| compound | space group | case | method | remark | result |
|---|---|---|---|---|---|
| CaPdP2O7 | Imma, No. 74 | at 300 K | r²SCAN | - | lattice thermal conductivity κ_L 3.7 W/(m·K); isotope-pure lattice thermal conductivity (LTC) 3.8 W/(m·K); lattice thermal conductivity including grain-boundary scattering (100 nm grains) 2.9 W/(m·K); lattice contribution to the thermal diffusivity 1.7 mm²/s; isochoric volumetric heat capacity 2.18 MJ/(m³ K); heat-capacity-weighted mean anharmonic linewidth relative to frequency (%) 1.7 |
| K4Be3O5 | C2/c, No. 15 | - | r²SCAN | - | rms displacement of K along the a axis at 298 K 0.128 Å; √⟨u_b²⟩ of K at 298 K 0.137 Å; root mean square atomic displacement (K, ∥ c, 298 K) 0.128 Å; rms displacement of Be along the a axis at 298 K 0.105 Å; √⟨u_b²⟩ of Be at 298 K 0.078 Å; root mean square atomic displacement (Be, ∥ c, 298 K) 0.115 Å |
| Y2CoGeO6 | P21/c, No. 14 | at 600 K | r2SCAN+U | - | phonon thermal conductivity in the a direction inside one 100 nm grain 2.8 W/(m·K); phonon thermal conductivity in the b direction inside one 100 nm grain 2.9 W/(m·K); κ_L ∥ c (within one 100 nm grain) 2.8 W/(m·K) |
| defect chalcopyrite cadmium indium telluride | - | - | r2SCAN + SOC | - | intrinsic carrier concentration at 600 K 2.8e+14 cm^-3; intrinsic carrier concentration at 900 K 2.7e+16 cm^-3 |
| SrAg2SnSe3S | P1, No. 1 | - | r2SCAN+rVV10 and r2SCAN | signs depend on the cell's orientation | piezo coefficient d11 -2.4 pC/N; piezo coefficient d12 3.9 pC/N; piezo coefficient d13 -5.2 pC/N; piezo coefficient d14 1.5 pC/N; piezo coefficient d15 -23.4 pC/N; piezo coefficient d16 -5.2 pC/N |
| CaBe2P2 | P-3m1, No. 164 | - | r²SCAN | - | average energy of the polar longitudinal-optic modes 51 meV |
| LaAlTeO6 | P-31c, No. 163 | valence-band holes | r2SCAN + SOC | - | S (900 K, doping 1e+18 cm⁻³) 873 uV/K; S (900 K, doping 1e+19 cm⁻³) 675 uV/K; S (900 K, doping 1e+20 cm⁻³) 477 uV/K; S (900 K, doping 1e+21 cm⁻³) 279 uV/K |
| Li4Ta3NbO12 | R3 | - | r²SCAN | - | maximum phonon frequency 911 1/cm; mean vibrational frequency 374 1/cm; first-moment Debye temperature 717 K; widest gap in the phonon density of states 167 1/cm; zero-point energy 69.5 meV per atom; c_v at 298 K 0.440 J/(g K) |